When the strontium gold phosphide Sr₂AuP (space group R3̄m, #166) is calculated with PBEsol, the θD from the mean sound velocity is 196.1 K.